{"formula": "C14H14N4O6", "sg": "No. 2", "case": "at 4.5 GPa", "xc": "GLLB-SC", "directional harmonic mean hole mass ⟨1/m_h*⟩⁻¹ [mₑ]": 1.909}
{"formula": "In5P2AsSb2", "sg": "No. 119", "xc": "PET-OMAD-S+D3(BJ) (machine-learned potential)", "average volume per atom [Å³ per atom]": 28.5}
{"formula": "C18H8N4Te2", "sg": "No. 12", "case": "biaxial ε_∥ = +2%, (001) plane", "xc": "r2SCAN", "electronic density of states near the Fermi level (within about 0.4 eV) [states/eV per atom]": 0.127}
{"formula": "Y2Ge2O7", "sg": "No. 15", "xc": "LDA", "conduction-band effective mass [mₑ]": 0.44}